Calculated properties

compound; case; method; remark; result
SiH3OC(CH3)(CHC(CH3)(O)) adsorbed on Ir(111); -; detailed balance with unit sticking on rev-vdW-DF2; "this method missed its lab check on binding energies; a lower, chelated state may have been missed"; "log10(k_d/s⁻¹) for desorption at 200 °C 2.6; log10(k_d/s⁻¹) for desorption at 300 °C 5.4; log10(k_d/s⁻¹) for desorption at 400 °C 7.3"
amorphous InGaZnO4 of low density (5.53 g/cm³); "Zn atom (bonded to 4 O; to 5 O without the defect; 3.45 Å from the defect) at interstitial H (charge -1; as H on metal; nearest metals Zn at 1.7 Å, Zn at 1.7 Å, Ga at 3.3 Å, Zn at 3.5 Å and In at 3.7 Å)"; r2SCAN; "not checked against measurements; a learned potential made the glass; usually not the lowest form at this charge; without the cell's charged background, about 0.2 eV higher per unit of positive charge; with the core hole its sign may differ"; "initial-state Zn 1s core-level binding energy shift relative to the Zn average in the defect-free film 0.03 eV; Zn 1s BE shift (initial state only, same atom, defective minus pristine) 0.03 eV"
O at the coherent Ir(111)/Ru(0001) interface; one solute atom per 0.77 nm², matched at 1:1 surface cells, rotated by 0°, Ru strained by 0.5% and 0.5%; PBEsol; "not checked against measurements; an idealized interface, with no sites tried inside the Ru"; minimum segregation energy over all sites, relative to a substitutional site in bulk Ir (negative if bound) -0.79 eV
α-cristobalite SiO2(101) with 4.9 F atoms per nm²; ligand transfer F* + AlCl3 → Cl* + AlFCl2, which hands Cl to a top Si atom (originally bonded to 3 O and 1 F), 1.63 nm² cell; rev-vdW-DF2//r²SCAN+rVV10; not checked against measurements; "ΔE_ads before reaction (negative if bound) -0.55 eV; overall reaction energy, separated reactants to separated products 0.24 eV; reaction energy from the separated reactants to the adsorbed products, before desorption -0.39 eV; E_des of the gaseous product 0.62 eV"
elementary step AlHF2* + * → AlF2* + H* on Ru(0001); -; optB88-vdW//rev-vdW-DF2; the same calculation in rev-vdW-DF2 missed its lab check; "energy barrier for the surface reaction from the adsorbed initial state 0.08 eV; apparent activation energy relative to the gas-phase reactant -2.27 eV"
reaction CF3CH2OCF2CHF2(g) + e⁻ → CHF2CF2OCH2(g) + CF3⁺(g) + 2e⁻; parent molecule: 1,1,2,2-tetrafluoroethyl 2,2,2-trifluoroethyl ether; PBE0-D3(BJ)//ωB97X-D3(BJ); -; minimum energy thermochemically required for the reaction at 0 K 12.97 eV
H-terminated Si(111) (one H per surface Si atom); etch step (*Si)3SiH + F(g) → (*Si)3Si• + HF(g) (F• taking H), 1.15 nm² cell; r²SCAN+rVV10; its k-points omit Γ, so the gap may be too wide; "HOMO level of the slab before the etch step (E_vac = 0) -5.05 eV; E_LUMO − E_vac of the slab before reaction -3.62 eV; vacuum-aligned highest occupied level of the product slab, free of gaseous products -5.06 eV; slab LUMO energy vs. vacuum after reaction, with any gas-phase product removed -3.95 eV"
amorphous phase of In-Ga-Zn-O with 1:4:1 cation stoichiometry; O atom (bonded to 3 Ga at 1.83 to 2.16 Å), defect-free, quenched sample 1; r2SCAN; "such values missed their lab check; a learned potential made the glass"; "NQCC C_Q for ¹⁷O -4.54 MHz; η (EFG) 0.66"